DFT results

Task: estimate the r²SCAN result for Cd2Sc2O5 [Cmcm].
Answer: net spin moment 0.0 Bohr magnetons per atom

Q: What does r²SCAN give for BaHf5Sn3 [Cmcm]?
A: The net spin moment is 0.0 Bohr magnetons per atom.

Q: What does r²SCAN give for Tc₂TaZr₂C₃ [No. 139]?
A: The net spin moment is 0.0 Bohr magnetons per atom.

Q: What does r²SCAN give for Bi2RuO5 [P21/c]?
A: The net spin moment is 0.0 Bohr magnetons per atom.